DFT results

La3Sc2Mg3 (Immm) by DFT-r2SCAN → average on-site plus induced spin moment μs per Sc 0.70 μB
CuP3O9 (Cc) by DFT-r2SCAN → average on-site plus induced spin moment μs per Cu 2 μB